Computed values

Compound; Space group; Case; Method; Summed spin population Σρ(Hf) [electrons]; Summed spin population Σρ(La) [electrons]; Summed spin population Σρ(Li) [electrons]; Summed spin population Σρ(O) [electrons]
monoclinic HfO2; P21/c; La on Hf's site next to interstitial Li, charge +1, spin 1/2, about C1 symmetry; HSE06; -0.03; 0.01; 0.00; 1.02